PET-OMat-S+D3(BJ) (machine-learned potential) predicts that HgZnCd3STe4 (P1) has a mixing enthalpy with respect to I-4 HgZn4STe4 and I-4 HgCd4STe4 of 0.518 meV atom⁻¹.